Calculated properties

Crystal & Space group & System & Theory & Result & observed \\
\hline
(11-20)-oriented NiAs-type chromium antimonide surface & P6_3/mmc & 4.0 Å thick film & LDA & surface formation energy 1.17 J/m2 & - \\
(11-20)-oriented theta-tantalum nitride surface & P-6m2 & 5.9 Å thick film & PW91 & theoretical band gap 0.00 eV & bulk TaN (ε, hexagonal, P-62m): band gap 0 eV (a metal, no gap) \\